Computed values

With r²SCAN+U, we obtain for inverse spinel CoGa2O4 in Imma a formation energy of -1.9 eV/atom.
With hybrid DFT (HSE06), we obtain for orthorhombic La3O8Pu in Cmcm a theoretical band gap of 3.0 eV.